Ba3(BO3)P (space group P63/mmc), at 300 K by DFT (r2SCAN) -> phononic part of the thermal conductivity 1.7 W/m-K, lattice thermal conductivity κ<sub>pure</sub> of isotopically pure material 1.8 W/m-K, κ<sub>lat</sub> (grain size 100 nm) 1.2 W/m-K, lattice thermal diffusivity α<sub>L</sub> 1.2 mm²/s, isochoric heat capacity per unit volume 1.47 MJ/(m³ K), anharmonic linewidth/frequency (heat-capacity-weighted, %) 4.1